Computed values

[HSE06] Ni3 Pt1 Ru1 (P-1, triclinic): calculated band gap = 0.00 eV
[r2SCAN] Fe1 O12 Pu3 Tl2 (C2/m, monoclinic): nearest neighbours (Pu–O) = 1.88 Å, nearest neighbours (Fe–O) = 1.90 Å, nearest neighbours (Tl–O) = 2.79 Å
[r2SCAN] Ga1 Mg2 Zr1 (P4/mmm, tetragonal): plasma frequency = 4.33 eV, rms Fermi velocity = 5.76 ×10⁵ m/s, resistivity times mean free path = 16.6 ×10⁻¹⁶ Ω m², lowest plasma frequency = 3.83 eV, highest plasma frequency = 4.56 eV, resistivity times mean free path along best axis = 15.2 ×10⁻¹⁶ Ω m²
[r2SCAN] Pd1 Se3 Sr1 Y1 (Cmcm, orthorhombic): absorption of a small sphere in water (400 to 700 nm) = 5.3 μm²/μm³, absorption of a small sphere in water (700 to 1350 nm) = 8.9 μm²/μm³
[r2SCAN] Cu3 Se3 Sr1 (R-3, rhombohedral): nearest neighbours (Cu–Se) = 2.43 Å, nearest neighbours (Sr–Se) = 3.07 Å
[r2SCAN] C2 Pt1 U2 (I4/mmm, tetragonal): permittivity at 633 nm (ε1) = 10, permittivity at 633 nm (ε2) = 15
[r2SCAN] Ti4ZnGaC2 (P-6m2): reflectance (450 nm) = 49 %, reflectance (550 nm) = 45 %, reflectance (633 nm) = 42 %, reflectance (650 nm) = 41 %
[r2SCAN] Ir1 Mg6 (Cmcm, orthorhombic): shear modulus = 29.0 GPa, Young's modulus = 74.4 GPa, Poisson ratio = 0.28, density = 3.97 g/cm³, hydrostatic bulk modulus = 57.0 GPa, universal anisotropy index = 0.18
[r2SCAN] Pd3 Sr2 Zn6 (P-62m, hexagonal): permittivity at 633 nm (ε1) = -13, permittivity at 633 nm (ε2) = 15
[r2SCAN shifted to the HSE06 gap] GaZrF5 (P21/c): onset of direct absorption at 1 per μm = 4.39 eV, calculated onset above band gap = 0.07 eV, onset of direct absorption at 10 per μm = 4.75 eV, direct absorption at 589 nm = 0.00 per μm, efficiency of an ideal solar cell 0.5 μm thick by direct absorption = 0.0 %
[r2SCAN] Al4 Ba1 Ga2 (Cmmm, orthorhombic): formation energy = -0.26 eV/atom
[r2SCAN] Co2 Fe1 Sb2 Sc1 (Pmn2₁, orthorhombic), 121Sb Mössbauer parameters: mean isomer shift against InSb = 2.35 mm/s
[r2SCAN] As2 Ge1 Rh3 Sc3 (P-62m, hexagonal): interband ε2 (0.5 eV) = 30, interband ε2 (0.75 eV) = 9.0, interband ε2 (1 eV) = 5.8, interband ε2 (1.25 eV) = 9.0, interband ε2 (1.5 eV) = 17, interband ε2 (2 eV) = 14
[r2SCAN] Bi2 O8 Pb1 Ru1 (P2/m, monoclinic): nearest neighbours (Ru–O) = 1.77 Å, nearest neighbours (Bi–O) = 2.16 Å, nearest neighbours (Pb–O) = 2.20 Å
[HSE06] NiSn(BO3)2 (R-3): calculated band gap = 5.08 eV
[r2SCAN+U] Bi1 F6 Ni1 (P312, trigonal): volume = 13.8 Å³/atom